| compound | space group | system | theory | remark | result |
|---|---|---|---|---|---|
| AlMo$_3$ | #223 | vacancy-assisted Au migration, replacing molybdenum, with a molybdenum-site vacancy as its partner | RPBE on r2SCAN geometries | not checked against measurements; an upper bound; activation energies built on it missed their lab check | migration energy along [010] 3.43 eV; upper bound on the barrier to 3D long-range migration, E$_m$ 3.87 eV; peak energy of the highest impurity–vacancy exchange step, measured from the most strongly bound impurity–vacancy pair 2.29 eV |
| NbB$_2$ (niobium diboride) | #191 | diffusion of interstitial Mn | optB86b-vdW on r2SCAN geometries | not checked against measurements | migration energy along [100] 1.59 eV; activation energy for migration within the (001) plane 1.62 eV; 3D migration barrier 2.50 eV; solution energy at the highest saddle point, relative to bulk Mn 7.14 eV; ΔE (true interstitial − most stable form, on a host atom's site) 1.56 eV; diffusion barrier between interstitial sites, excluding paths that rest on a host atom's site 0.07 eV |
| NbN (niobium nitride) | #187 | vacancy-assisted Pd migration, replacing nitrogen, with a nitrogen-site vacancy as its partner | PBEsol on r2SCAN geometries | not checked against measurements; an upper bound; activation energies built on it missed their lab check | activation energy for migration within the (001) plane 2.96 eV; upper bound on the barrier to 3D long-range migration, E$_m$ 4.33 eV; peak energy of the highest impurity–vacancy exchange step, measured from the most strongly bound impurity–vacancy pair 1.07 eV |
| RhAl (rhodium aluminide) | #221 | vacancy-assisted Os migration, replacing rhodium, with a rhodium-site vacancy as its partner | PBEsol on r2SCAN geometries | not checked against measurements; activation energies built on it missed their lab check | 3D migration barrier 4.60 eV; peak energy of the highest impurity–vacancy exchange step, measured from the most strongly bound impurity–vacancy pair 4.60 eV |